formula & system & method & remark & thermochemical reaction threshold ΔE(0 K) [eV] \\
\hline
the gas-phase dissociative ionization e⁻ + ScCl3(SMe2) → ScCl2(SMe2)⁺ + Cl + 2 e⁻ & - & ωB97M-V//ωB97X-D3(BJ) & not checked against measurements & 11.35 \\
gas-phase dissociative ionization e⁻ + GaH3(OMe2) → GaH2(OMe2) + H⁺ + 2 e⁻ & - & B2GP-PLYP-D3(BJ)//ωB97X-D3(BJ) & not checked against measurements & 17.04 \\
dissociative attachment of a free electron to TaCl$_{5}$(CO) (gas phase, products TaCl$_{4}$(CO)⁻ and Cl) & - & PBE0-D3(BJ)//ωB97X-D3(BJ) & not checked against measurements & 0.62 \\
gas-phase dissociative electron attachment e⁻ + MgH(tBu) → MgH⁻ + tBu & - & ωB97M-V//ωB97X-D3(BJ) & not checked against measurements & 1.25 \\
reaction Fe(CO)(NO)$_{2}$(g) + e⁻ → Fe(CO)(NO)⁺(g) + NO⁻(g) + e⁻ & - & B2GP-PLYP-D3(BJ)//ωB97X-D3(BJ) & not checked against measurements; a ground state's spin is unsure & 8.86 \\
the gas-phase dissociative electron attachment e⁻ + Zr(MeCp)2 → Zr(MeCp)⁻ + MeCp & - & ωB97M-V//ωB97X-D3(BJ) & not checked against measurements; spin-contaminated & 4.23 \\
electron-impact cracking of BeF$_{2}$ gas to BeF⁺ + F + 2e⁻ & - & CCSD(T)//ωB97X-D3(BJ) & not checked against measurements & 16.27 \\
the gas-phase dissociative electron attachment e⁻ + CF2ICF2I → CF2I⁻ + CF2I & parent molecule: tetrafluoro-1,2-diiodoethane & B2GP-PLYP-D3(BJ)//ωB97X-D3(BJ) & not checked against measurements & 1.18 \\
the gas-phase dissociative electron attachment e⁻ + FeH(CO)4 → Fe(CO)4 + H⁻ & - & ωB97M-V//ωB97X-D3(BJ) & not checked against measurements; the double hybrid and the other functionals disagree; a ground state's spin is unsure & 1.82 \\
gas-phase dissociative electron attachment e⁻ + AlH2(SMe) → AlH(SMe) + H⁻ & - & CCSD(T)//ωB97X-D3(BJ) & not checked against measurements & 2.85 \\
gas-phase dissociative ionization e⁻ + YMe → Y⁺ + CH3 + 2 e⁻ & - & r²SCAN-D4//ωB97X-D3(BJ) & not checked against measurements; a ground state's spin is unsure & 8.64 \\
gas-phase dissociative electron attachment e⁻ + ZrF4(NHMe2) → ZrF3(NHMe2) + F⁻ & - & ωB97M-V//ωB97X-D3(BJ) & not checked against measurements & 3.45 \\
TaO⁺ + OH + 2e⁻ channel in electron ionization of gas-phase TaO(OH) & - & r²SCAN-D4//ωB97X-D3(BJ) & not checked against measurements & 12.92 \\
the gas-phase dissociative ionization e⁻ + AlCl2(NEtMe) → AlCl(NEtMe) + Cl⁺ + 2 e⁻ & - & r²SCAN-D4//ωB97X-D3(BJ) & not checked against measurements & 18.01 \\
electron-impact fragmentation of FeOCl gas into the cation FeCl⁺ and the atomic anion O⁻ & - & PBE0-D3(BJ)//ωB97X-D3(BJ) & not checked against measurements; a ground state's spin is unsure & 11.04 \\
electron-impact cracking of ReO$_{3}$Cl gas to ReO$_{2}$Cl⁺ + O + 2e⁻ & - & PBE0-D3(BJ)//ωB97X-D3(BJ) & not checked against measurements & 15.64 \\
the gas-phase dissociative electron attachment e⁻ + AlBrI → AlI⁻ + Br & - & r²SCAN-D4//ωB97X-D3(BJ) & not checked against measurements & 2.12 \\
the gas-phase dissociative ionization e⁻ + SnF4(AsH3) → SnF4⁺ + AsH3 + 2 e⁻ & - & ωB97M-V//ωB97X-D3(BJ) & not checked against measurements & 14.44 \\
gas-phase dissociative electron attachment e⁻ + SiMe3(StBu) → SiMe2(StBu) + CH3⁻ & - & r²SCAN-D4//ωB97X-D3(BJ) & not checked against measurements & 3.60 \\
gas-phase dissociative ionization e⁻ + FeCpCl → FeCl + Cp⁺ + 2 e⁻ & - & r²SCAN-D4//ωB97X-D3(BJ) & not checked against measurements; a ground state's spin is unsure & 11.99 \\
S(OH) + O⁻ channel of DEA to gaseous SO(OH) & - & PBE0-D3(BJ)//ωB97X-D3(BJ) & not checked against measurements & 3.59 \\
gas-phase dissociative ionization e⁻ + RhCp(OH2) → Rh(OH2) + Cp⁺ + 2 e⁻ & - & ωB97M-V//ωB97X-D3(BJ) & not checked against measurements; a ground state's spin is unsure & 11.61 \\
gas-phase ion-pair formation e⁻ + NEtMe2 → NMe2⁻ + C2H5⁺ + e⁻ & parent molecule: ethyldimethylamine & PBE0-D3(BJ)//ωB97X-D3(BJ) & not checked against measurements & 10.87 \\
dissociative (e,2e) reaction of gas-phase GeOCl leading to neutral GeO and the Cl⁺ ion & - & r²SCAN-D4//ωB97X-D3(BJ) & not checked against measurements & 14.73 \\
the gas-phase dissociative ionization e⁻ + SiBr(OMe)2 → Si(OMe)2 + Br⁺ + 2 e⁻ & - & CCSD(T)//ωB97X-D3(BJ) & not checked against measurements & 13.65 \\
gas-phase dissociative electron attachment e⁻ + SiF2(OtBu) → SiF2 + OtBu⁻ & - & B2GP-PLYP-D3(BJ)//ωB97X-D3(BJ) & not checked against measurements & 1.22 \\
gas-phase ion-pair formation e⁻ + B(OiPr)2 → B(OiPr)⁺ + OiPr⁻ + e⁻ & - & B2GP-PLYP-D3(BJ)//ωB97X-D3(BJ) & not checked against measurements & 10.39 \\
gas-phase DEA pathway from Sn(OAc)$_{2}$ to the fragment anion OAc⁻ and its neutral counterpart Sn(OAc) & - & B2GP-PLYP-D3(BJ)//ωB97X-D3(BJ) & not checked against measurements & 1.02 \\
MoF$_{5}$⁺ + NCO + 2e⁻ channel in electron ionization of gas-phase MoF$_{5}$(NCO) & - & ωB97M-V//ωB97X-D3(BJ) & not checked against measurements & 12.41 \\
the gas-phase dissociative electron attachment e⁻ + SnMe3(dmp) → SnMe2(dmp) + CH3⁻ & dmp: 3-dimethylaminopropyl & B2GP-PLYP-D3(BJ)//ωB97X-D3(BJ) & not checked against measurements & 2.90 \\
gas-phase dissociative electron attachment e⁻ + MoCp(CO) → MoCp⁻ + CO & - & PBE0-D3(BJ)//ωB97X-D3(BJ) & not checked against measurements; a ground state's spin is unsure & 1.38 \\
the gas-phase dissociative electron attachment e⁻ + SiH3(StBu) → SiH3 + StBu⁻ & - & r²SCAN-D4//ωB97X-D3(BJ) & not checked against measurements & 1.46 \\